We ran transition-state theory on r2SCAN+rVV10 on a single W adatom on Ag(110) (remark: this method missed its lab check on barriers; the adatom is metastable, as it's lower once it enters or rearranges the surface; the prefactor is assumed, and may be tenfold off; only a scale, as the barrier is under 3 kT) and found that its exchange rate per path with a surface atom at 250 °C is 1.9e+11 s⁻¹ and its exchange rate per path with a surface atom at 400 °C is 3.3e+11 s⁻¹.
When the reaction Si-CH3 + CH3OH → Si-OCH3 + CH4 of one molecule with one Si-CH3 bond in organosilicate glass (SiCOH) with one methyl group to three Si (modelled as Si30C10O55H30) (at one 1.83 Å bond picked for a low transition state, with the attacked Si bonded to 3 O and 1 C, and the leaving C to 3 H and 1 Si at angles of 108°, 112° and 113° to the bond) is calculated with PBE0-D3(BJ) on r2SCAN+rVV10 geometries (remark: the glass is a bond-switching model), the calculated gamma-point energy gap of the simulation cell before exposure to the molecule is 7.95 eV, the calculated cell bandgap at the Γ point with the molecule adjacent, prior to reaction is 7.04 eV, the calculated transition-state band gap at Γ is 7.09 eV and the calculated cell bandgap at the Γ point after the reaction is 7.72 eV.
When the (Si_Al–Zn_Al) defect complex in α-Al2O3 (charge -1, spin 1/2, about C1 symmetry, nucleus: O with 1 Si at 1.74 Å and 3 Al at 1.88 to 2.09 Å, 1.74 Å from the atom with the most spin) is calculated with HSE06 (remark: this charge is never the stable one), the smallest-magnitude principal value of the ¹⁷O hyperfine tensor is -91.6 MHz, the intermediate-magnitude principal value of the ¹⁷O hyperfine tensor is -92.0 MHz, the ¹⁷O A-tensor eigenvalue of largest magnitude is -115 MHz and the core-polarisation term of the isotropic ¹⁷O HFCC is 4.16 MHz.
When the band of the Ge-Si stretch of SiH3 bonded to Ge (one mode per cell) at the reacting site after the step SiH4(g) → SiH3* + H* (at two bonded surface atoms (bare Ge and bare Ge)) on H-terminated Si(110) (apart from the reaction site) (A_cell = 1.3 nm²) is calculated with PBEsol (remark: the product may have lower forms), the ω_harm is 333 cm-1.
We ran ωB97X-D3(BJ) on the gas-phase conversion of Rh(NH2)Cl2 to Rh(NH2)2Cl via protonolysis by NH3 with release of HCl and found that its S(products) − S(reactants) at 298 K and 1 bar is -23.1 J/(mol K) and its zero-point energy correction to the reaction enthalpy is -4.4 kJ mol⁻¹.
When an N atom (bonded to 2 C and Hf, and to Ta of the surface; one of 2 alike) of intact adsorbed HfCp(NMe2)3 on bare Ta(110) (coverage 0.81 per nm²) is calculated with r2SCAN+rVV10 (remark: partly dissociated, with a bond stretched by over 18%), the shortest N-C bond distance is 1.47 Å, the distance from N to its farthest bonded C neighbor is 1.48 Å, the N-Hf bond distance is 2.19 Å, the N–Ta bond length to the surface is 2.24 Å and the height relative to the topmost heavy atom of the surface before adsorption is 2.6 Å.
When the etch step H(g) → H (on its neighbour Si), with the surface's Ge-Si parted (the first reaction of H• near the Ge-Si dimer bond of (*Si)2(*SiCl)GeCl) on Si0.5Ge0.5(100)-(2×1), with one Cl on each dimer atom (near the site: one Si atom starts bonded to Cl at 2.04, Ge at 2.38, Ge at 2.39, Ge at 2.46 Å, 1.22 nm² cell) is calculated with RPBE//r2SCAN+rVV10 (remark: not checked against measurements; its electronic state is in doubt; one random arrangement of the alloy), the reaction energy ΔEr from the isolated reactants to the product is -0.92 eV.
We ran HSE06-D3(BJ)//r2SCAN+rVV10 on the etch step (*N)Si(OH)3 + H2O(g) + H2O(g) → *NH + H2O(g) + Si(OH)4(g) (H2O breaking the last Si-N back bond, with a second H2O as the proton's relay; once the site has reacted with 2 H2O) on β-Si3N4(0001) with surface group densities of 6.0 nm⁻² for NH2 and 6.0 nm⁻² for NH (1.50 nm² slab model) (remark: not checked against measurements) and found that its energy of co-adsorption of both molecules prior to reaction (exothermic negative) is -1.21 eV, its energy of reaction for infinitely separated reactants and products is 0.01 eV, its ΔE (separated reactants → adsorbed products) is -1.50 eV and its combined desorption energy of the two volatile products is 1.51 eV.
When Ca on Ge's site in Ge4Se3S in P-1 (an ordered alloy, on the 2i site with 1 S + 2 Se neighbours at a mean 2.53 Å, with the pure elements as reservoirs) is calculated with HSE06 (remark: not checked against measurements), the defect formation energy at mid-gap is -3.42 eV, the favoured charge state with the Fermi energy at the middle of the band gap is 0.00 e and the defect formation energy at the valence band maximum (q = 0) is -3.42 eV.
We ran r2SCAN on HSE06 geometries on the (Ba_Hf–Ti_Hf) defect complex in monoclinic HfO2 (charge state -3, total spin 1/2, approximate point group C1) and found that its net spin magnetization summed over all Ba sites is 0.00 electrons, its net spin magnetization summed over all Hf sites is 0.03 electrons, its net spin magnetization summed over all O sites is 0.09 electrons and its net spin magnetization summed over all Ti sites is 0.88 electrons.
When the band of the Si-O stretch of OH bonded to Si (mixed with the motion of the slab's own bonds; bend of OH bonded to Si; the higher in wavenumber of 2 such; 4 modes per cell) at the reacting site after the step Zn-O-H* + HfCl4 → Zn-O-HfCl3* + HCl (earlier: ZnMe2 binds at O-H and loses Me as CH4, then H2O replaces the grafted group's Me with OH, releasing CH4) on α-cristobalite SiO2(101) surface with 4.9 single silanol groups per nm² (A_cell = 1.6 nm²) is calculated with PBEsol (remark: not checked against measurements; the product may have lower forms; rough, from few k-points), the sum of the two in-plane components of the infrared intensity per cell is 270 km/mol.
When an H atom (neighbours Ga at 1.61 Å (which has 3 O), Zn at 1.86 Å (4 O); nearest O at 2.78 and 2.83 Å) at an O vacancy holding one H (charge +1; as H on metal; the missing O was bonded to 2 Ga and 1 Zn; nearest metals Ga at 1.7 Å, Zn at 2.1 Å, Ga at 2.8 Å, Zn at 2.9 Å and In at 3.4 Å) in amorphous 2:1:2 indium-gallium-zinc oxide is calculated with LAK on r2SCAN geometries (remark: such values missed their lab check, which had only other elements; a learned potential made the glass; includes a lasting rearrangement of the glass), the quadrupolar coupling C_Q(²H) is 0.080 MHz and the EFG asymmetry parameter η is 0.12.